First-principles data

orthorhombic perovskite sodium trifluorozincate by PBEsol → theoretical bandgap energy 3.7 eV
O₆Pb₂SnTi (Pmm2), cell parameters taken from Pb₂ZrSnO₆ by PBEsol → conduction-band effective mass 0.46 m_e
As₂CdPb (P-4m2) by PBEsol (remark: doubtful) → mean density of states in a window of roughly ±0.2 eV centred on EF 0.144 states/eV per atom
Cd₂Se₃TeZn₂ (Cm), ε_biax = -1.5% in the (001) plane by SevenNet-0 (machine-learned potential) → volume per atom 28 Å³ per atom